{"compound": "β′-AgCd", "method": "WC", "density of states within about 0.2 eV of the Fermi level [states/eV per atom]": 0.251, "mean Fermi velocity [10⁵ m/s]": 15.54}
{"compound": "tetragonal Fe1 Mn1 Ni1", "space_group": "I4mm", "system": "+1.5% biaxial strain parallel to (001)", "method": "PBEsol", "theoretical band gap [eV]": 0.00}